Calculated properties

We ran PBEsol on monoclinic europium hafnium zirconium phosphide (Eu2HfZrP4) (P2/m, No. 10) (remark: not the ground state) and found that its cell volume per atom is 20.4 Å^3/atom.

When cubic manganese silicide (Mn3Si) (Pm-3m, No. 221) is calculated with r²SCAN+rVV10, the theoretical VBM–CBM gap is 0.00 eV. Experiment gives Mn3Si (Fm-3m) a band gap of 0 eV (metallic, no gap).

When BaO4IBr (Aea2) is calculated with r²SCAN+D3(BJ)-ATM, the formation energy is -1.06 eV/atom.

When tetragonal CdY2Ag intermetallic (P4/mmm, No. 123) (+1.2% isotropic strain within the (001) plane) is calculated with MACE-MPA-0 (machine-learned potential), the cell volume per atom is 25.6 Å^3/atom.

When orthorhombic tantalum molybdenum silicide (Ta3MoSi2) (Cmmm, No. 65) is calculated with r²SCAN, the formation energy is -0.24 eV/atom.

When trigonal PbHgSeTe (P3m1, No. 156) (constrained to the CdHgSeTe lattice) is calculated with LDA, the electronic density of states near the Fermi level (within about 0.2 eV) is 0.089 states/eV per atom.

When monoclinic InGaTe2S (Cm, No. 8) is calculated with r²SCAN+D3(BJ), the avg. NN distance (S) is 2.364 Å and the avg. NN distance (Te) is 2.604 Å.

When TiCoAl (I4mm) (-1% uniaxial strain along [001]) is calculated with r²SCAN+rVV10, the electronic density of states near the Fermi level (within about 0.2 eV) is 0.924 states/eV per atom, the ⟨vF⟩ is 2.195 10⁵ m/s, the direction-averaged Drude plasma frequency is 3.374 eV, the ωp (basal plane) is 3.276 eV, the intraband plasma frequency ωp (E ∥ c) is 3.562 eV and the direction-averaged resistivity scaling figure of merit (ρ0λ) is 12.84 10⁻¹⁶ Ω m².

We ran PBEsol on orthorhombic Cd2Zn2STe3 (Pmm2, No. 25) and found that its incompressibility is 50 GPa.

We ran r²SCAN+SOC on tetragonal palladium chloride (PdCl4) (I4_1md, No. 109) and found that its electronic density of states near the Fermi level (within about 0.4 eV) is 0.704 states/eV per atom.

We ran r²SCAN on rhombohedral Pd3Au intermetallic (R-3m, No. 166) and found that its theoretical VBM–CBM gap is 0.00 eV.

When Sr4PtPd (C2/m) is calculated with PBEsol, the cell volume per atom is 37.6 Å^3/atom.

We ran r²SCAN+rVV10 on MgHg3Se4 (P-43m) and found that its formation energy is -0.51 eV/atom.

When tetragonal BaCaAg2Te2F2 (P4mm, No. 99) is calculated with PBEsol (remark: without LO-TO splitting), the highest phonon wavenumber at q = 0 (without LO–TO splitting) is 252 cm-1.

We ran PBEsol on tetragonal CoNi4Al5 intermetallic (P4/mmm, No. 123) and found that its incompressibility is 178 GPa.

When hexagonal rubidium cadmium phosphide (RbCdP) (P6_3/mmc, No. 194) is calculated with r²SCAN+rVV10+SOC, the formation energy is -0.45 eV/atom.

We ran HLE17 on tetragonal calcium aluminum selenide (CaAl2Se4) (I422, No. 97) and found that its hole eff. mass (directional harmonic avg.) is 1.258 m0.

When tetragonal BaCaSr4In2O2 (I4/mmm, No. 139) ([001]–[100] shear strain: +1.12%) is calculated with r²SCAN (remark: without LO-TO splitting), the highest phonon wavenumber at q = 0 (without LO–TO splitting) is 303 cm-1.

We ran PBEsol on hexagonal strontium copper silver phosphide (Sr2CuAgP2) (P-6m2, No. 187) and found that its single-crystal elastic constant C44 is 39.02 GPa, its Poisson's ratio from the Hill-averaged bulk and shear moduli is 0.241, its polycrystalline P-wave velocity is 4.856 km s⁻¹, its isotropic aggregate VS is 2.835 km s⁻¹ and its elastic Debye temperature θD is 337.3 K.

We ran PBEsol on Zr3SnH (Pm-3m) and found that its electronic density of states near the Fermi level (within about 0.2 eV) is 1.105 states/eV per atom, its direction-averaged Drude plasma frequency is 4.019 eV and its direction-averaged resistivity scaling figure of merit (ρ0λ) is 9.338 10⁻¹⁶ Ω m².

When Al5P3AsSb (R3m) is calculated with PET-MAD-S 1.6 (machine-learned potential) (remark: without LO-TO splitting), the highest phonon wavenumber at q = 0 (without LO–TO splitting) is 458 cm-1.

We ran r²SCAN on tetragonal Li5Pt intermetallic (P4/mmm, No. 123) (remark: without LO-TO splitting) and found that its highest phonon wavenumber at q = 0 (without LO–TO splitting) is 460 cm-1.

We ran PET-OMat-S (machine-learned potential) on tetragonal Ti4RuAg intermetallic (P4/mmm, No. 123) and found that its shear modulus (VRH average) is 60.95 GPa, its Young's modulus E in the Hill approximation is 157.5 GPa, its single-crystal elastic constant C11 is 235.9 GPa, its single-crystal elastic constant C12 is 64.81 GPa, its single-crystal elastic constant C13 is 96.20 GPa and its single-crystal elastic constant C33 is 159.7 GPa.

When rhombohedral indium gold antimonide (InAu2Sb) (R-3m, No. 166) (+2.4% [1-100] uniaxial strain) is calculated with mBEEF, the cell volume per atom is 22.4 Å^3/atom.

When tetragonal PbMg4SeTe4 (I4/mmm, No. 139) is calculated with r²SCAN, the cell length a is 4.247 Å, the unit-cell edge length c is 29.96 Å, the mass per unit volume is 5.493 g/cm³, the average nearest-neighbour interatomic distance is 2.930 Å, the smallest first-neighbour distance of lead is 3.003 Å and the longest Pb–X distance (X = first-shell neighbor) is 3.135 Å.

We ran r²SCAN on In4Al3P6Sb (Cm) and found that its formation energy is -0.47 eV/atom.

We ran r²SCAN on Ba3CdSn2O8 (Pm) and found that its orientationally averaged electronic relative permittivity εr,∞ is 4.052 and its zero-frequency electronic refractive index (directional average) is 2.013.

When cubic calcium aluminum oxide (Ca3AlO) (Pm-3m, No. 221) (-1% [110] uniaxial strain) is calculated with PBEsol (remark: doubtful: the k-mesh, or the interpolation on it, may be too coarse; without LO-TO splitting), the highest phonon wavenumber at q = 0 (without LO–TO splitting) is 289 cm-1.

When rhombohedral BSe (R-3m, No. 166) (+0.8% isotropic strain within the (0001) plane) is calculated with PET-MAD-S 1.6+D3(BJ) (machine-learned potential), the lowest optical phonon frequency at Γ (imaginary shown as negative) is 130.0 cm-1, the average lattice thermal conductivity at 300 K is 60.66 W/(m K), the κL perpendicular to c at 300 K is 89.24 W/(m K), the c-axis lattice thermal conductivity at 300 K is 3.490 W/(m K) and the mean κ_lat of the monoisotopic crystal at T = 300 K is 125.0 W/(m K).

When tetragonal Nb2MoAl intermetallic (P4_2/mmc, No. 131) (constrained to the V2MoAl lattice) is calculated with LDA, the electronic density of states near the Fermi level (within about 0.2 eV) is 0.946 states/eV per atom.

We ran Stillinger-Weber (force field) on orthorhombic HgZn2SeTe2 (Imm2, No. 44) (+0.5% [010] uniaxial strain) and found that its lowest optical phonon frequency at Γ (imaginary shown as negative) is 54.69 cm-1.

We ran LDA on orthorhombic CoPt2Cu3 intermetallic (Cmcm, No. 63) (remark: doubtful: it includes the strain energy of another functional's geometry) and found that its energy of mixing ΔE_mix (reference states: CoCu and PtCu, both in space group P63/mmc) is 20.83 meV atom⁻¹.